First-principles data

compound; symmetry; functional; result
VW; P2_1/m; r²SCAN; "DOS at EF with SOC 0.92 per eV per atom; atomisation energy per atom including spin-orbit effects 6.18 eV/atom"
HfNiGe2; P4/nmm; r²SCAN; DOS at EF with SOC 0.52 per eV per atom